DFT results

r2SCAN + T-matrix and Boltzmann transport predicts that Cr on Ga's site in zinc-blende GaAs (F-43m) (neutral, 3 unpaired electrons) (remark: this method missed its lab check; leaves out scattering by the defect's spin or reorientation; rough, as its electronic state depends on the k-points) has a threshold defect concentration (lowering the lattice thermal conductivity at 300 K by 10%) of 1.4e+18 cm⁻³ and a threshold defect concentration (lowering the lattice thermal conductivity at 300 K by 50%) of 5.3e+19 cm⁻³.
HSE06 hybrid DFT predicts that a Si dangling bond (backed by three C) with N in place of the Si near the interface of SiO2 on the polar faces of 4H-SiC (model 2) (0.8 Å into the 4H-SiC from interface 1, the Si face, (0001), of 4H-SiC against SiO2) (remark: one site in one model; this method missed its lab check) has an isotropic N-14 hyperfine coupling of the atom with the most spin (charge state +1) of 49.9 MHz.
r2SCAN+rVV10 predicts that the reaction N2H4 → NHNH2* + H* (dissociative adsorption) on clean (110) surface of InAs (1.57 nm² surface cell) (remark: not checked against measurements) has an adsorption energy before reaction (negative if bound) of -1.26 eV, a reaction energy (from the separated reactants to the product) of 0.48 eV and a reaction energy (from the separated reactants to the product, at the best site found) of -0.37 eV.
r2SCAN meta-GGA gives Mg-for-Cu substitution at the (112)[1-10] symmetric tilt grain boundary in the θ phase CuAl2 (solute swapped for a Cu atom 0.2 Å from the plane of the boundary, one per 0.83 nm² of boundary area) (remark: not checked against measurements) a segregation energy from a substitutional site in bulk CuAl2 (negative if bound) of -0.45 eV.
optB86b-vdW on r2SCAN geometries predicts that vacancy-mediated migration of Pd in TiTaN2 (I41/amd) (ordered-alloy cell, substitutional defect at N as a complex with a N monovacancy) (remark: not checked against measurements; activation energies built on it missed their lab check) has a migration barrier (along [010]) of 2.93 eV, a upper bound on the migration barrier (in all three dimensions) of 2.99 eV and a top of the highest hop in which the guest moves (above the lowest guest-vacancy pair) of 1.85 eV.
r2SCAN+rVV10 gives the reaction O-H* + CoCp(CO)2 → O-Co(CO)2* + CpH (first ligand exchange) on (0001)-oriented α-Al2O3 with a hydroxylated surface, 15.3 bridge-bonded OH per nm² (1.37 nm² surface cell) (remark: this method missed its lab check on barriers; includes a rearrangement after desorption) an overall barrier (largest rise from any state to a later one, desorption included) of 2.66 eV.
DFT (PBEsol) predicts that non-polar orthorhombic (Pbcn) HfO2 with uncompensated vacancies on 3.12% of the O sites (clamped to the polar phase's (111) plane at +2% biaxial strain, in its own lowest orientation, Hf32O62 cell) (remark: not checked against measurements) has an energy relative to the polar Pca21 film of 68.5 meV per formula unit.
r2SCAN ΔSCF on r2SCAN+rVV10 geometries gives a C atom (bonded to 3 H and Si; one of 3 alike) of intact adsorbed SiMe3F on Ir(111), with a quarter layer of O in fcc hollows (2×2) (coverage 0.98 per nm²) (remark: not checked against measurements) an initial-state part of the C 1s shift (relative to C bonded to 3 H and Si in gaseous SiMe3F, after adding the adsorbate-free surface's work function) of 0.86 eV.
PBE0-D3(BJ) on r2SCAN+rVV10 geometries predicts that one NO molecule in low-k organosilicate glass (SiCOH) with a 1:1 CH3:Si ratio (Si22C22O33H66 supercell) (site of lowest insertion energy in one supercell, nearest atom of the unperturbed glass 1.07 Å from its center, tightest contact O–H 2.72 Å) (remark: not checked against measurements; the glass is a bond-switching model; the search can miss sites where the gas takes an electron or reacts) has a solution energy (from the free gas, negative if bound) of -0.22 eV.
HSE06 on r2SCAN geometries gives an O atom (bonded to 2 Ga and 1 Zn; 3.13 Å from the defect) at an O vacancy (charge 0; the missing O was bonded to 2 Ga and 1 Zn; nearest metals Ga at 1.5 Å, Ga at 1.7 Å, Ga at 3.5 Å, Ga at 3.6 Å and Zn at 3.6 Å) in amorphous Ga-Zn oxide (Ga:Zn = 1:1) (remark: such values missed their lab check; a learned potential made the glass; includes a lasting rearrangement of the glass) a quadrupole coupling C_Q of ¹⁷O of 5.45 MHz.
r2SCAN ΔSCF gives an O atom (neighbours Zn at 1.88 Å (which has 4 O), Zn at 1.90 Å (4 O), In at 2.15 Å (5 O); 3.49 Å from the defect) at an O vacancy holding one H (charge -1; as H on metal; the missing O was bonded to 3 In and 1 Zn; nearest metals In at 2.0 Å, Zn at 2.4 Å, In at 2.4 Å, In at 2.5 Å and Zn at 2.9 Å) in a-InGaZnO (In:Ga:Zn = 2:1:3) (remark: not checked against measurements; a learned potential made the glass; metals trap two of the electrons, and in HSE06 such forms are almost never as stable as charge +1; includes a lasting rearrangement of the glass; without the cell's charged background, about 0.2 eV higher per unit of positive charge) a core-level O 1s binding-energy shift (relative to its element's mean in the defect-free film) of -0.41 eV.
harmonic transition-state theory on RPBE//rev-vdW-DF2 gives the reaction Sc(MeCp)3* → Sc(MeCp)2* + (MeCp)* on Al/Sc-terminated Al3Sc(111) precovered with 6.9 H per nm² (2.03 nm² cell) (remark: the barrier may be too high, as the path starts above the reactants' lowest state; the surface itself rearranges; the search may have missed a lower arrangement of the layer; any barrier to entering the layer is left out; no saddle was found on the path; may be too fast, as any rise to the separated fragments isn't counted) a log10 of the reaction probability per collision from the gas (300 °C, if the layer doesn't block it) of -13.9.
HSE06 on r2SCAN geometries gives a Ga atom (bonded to 4 O and 1 H; to 5 O without the defect; 1.77 Å from the defect) at an O vacancy holding one H (charge +1; as H on metal; the missing O was bonded to 3 Ga; nearest metals Ga at 1.9 Å, Ga at 2.0 Å, Ga at 2.3 Å, Ga at 3.4 Å and Ga at 3.4 Å) in amorphous GaZnO_x (Ga/Zn = 5/1) (remark: such values missed their lab check; a learned potential made the glass) a quadrupole coupling C_Q of ⁷¹Ga of 7.5 MHz.
rev-vdW-DF2 gives the reaction Rh(C2H4)2(Cp)* → Rh(C2H4)2* + (Cp)* on Rh(111) precovered with 10.2 O per nm² (surface cell area 1.57 nm²) (remark: the barrier may be too high, as the path starts above the reactants' lowest state; DFT didn't follow the whole path) a Rh-C distance in the transition state (breaking bond) of 2.13 Å, a magnitude of the transition state's imaginary frequency (rigid slab) of 79 cm-1, a net Bader charge on the adsorbate in the transition state of 0.67 e and a zero-point correction to the forward barrier of -0.07 eV.
ωB97X-D3(BJ) gives the gas-phase ligand exchange Ti(CH3)2Cp2 + SiH2Cl2 → Ti(CH3)Cp2Cl + SiH2ClCH3 a reaction entropy at 298 K and 1 bar of 8.3 J/(mol K) and a zero-point contribution to the reaction enthalpy of 3.5 kJ/mol.
r2SCAN ΔSCF on r2SCAN+rVV10 geometries predicts that a Ti atom (in I3Ti; bonded to 3 I, and to 4 Si and 3 Co of the surface) of reacted TiI4 (split into I3Ti (on Co and Si) and I (on Co and Si)) on clean Si-Co-Si trilayer-terminated CoSi2(111) (coverage = 0.91/nm2) (remark: not checked against measurements; other products may be lower; less sure for a transition metal in a compound) has a core-level Ti 2p3/2 binding-energy shift (relative to Ti bonded to 4 I in gaseous titanium tetraiodide, after adding the adsorbate-free surface's work function) of -3.55 eV, an initial-state part of the Ti 2p3/2 shift (relative to Ti bonded to 4 I in gaseous titanium tetraiodide, after adding the adsorbate-free surface's work function) of -0.98 eV and a final-state (screening) part of the Ti 2p3/2 shift (relative to Ti bonded to 4 I in gaseous titanium tetraiodide, after adding the adsorbate-free surface's work function) of -2.57 eV.